Computed values

* NbRuAs (space group F-43m, no. 216): PET-MAD-S 1.6 (machine-learned potential) average volume per atom 17.6 A^3/atom
* LaGa2Al2 (space group Fmmm, no. 69): rev-vdW-DF2 average volume per atom 20.3 A^3/atom
* Ba2Se3 (space group Cmc21, no. 36): WC average volume per atom 31.8 A^3/atom
* HgZn4SSe4 (space group I-4m2): DFT-HSE06 average volume per atom 23.6 A^3/atom